Simulation summary

HSE06 hybrid DFT run on ScPb2TaO6 (space group P21/c) finished: computed min. direct gap = 3.640 eV, total-energy difference E − E_Fm-3m = -17.02 meV atom⁻¹
rev-vdW-DF2 run on In2Ga4Te5Se (space group #8), (010)-plane biaxial strain: +3%, cell clamped out of plane finished: computed min. direct gap = 0.545 eV
HSEsol run on In5AlP4As2 (space group #156), (11-20) biaxial strain, ε = +2% finished: computed min. direct gap = 0.621 eV
r2SCANh run on CsRbNa2Cd2O4 (space group #5), (001) biaxial strain, ε = +2.4% finished: computed min. direct gap = 2.462 eV
mTASK run on KVCl6 (space group #216), uniaxially strained by -2% along [111] (remark: doubtful: the differences between the cells may be largely numerical noise or rounding) finished: computed min. direct gap = 1.594 eV
DD-RSH-CAM run on alamosite (PbSiO3) finished: computed min. direct gap = 5.269 eV
r2SCAN+D3(BJ) run on C6H5I2N (space group #19), (010) biaxial strain, ε = +1% finished: computed min. direct gap = 3.035 eV
HSE06+D3(BJ) run on C7H8O (space group #4) finished: computed min. direct gap = 5.351 eV, hole effective mass m_h* harmonically averaged over directions = 2.226 m0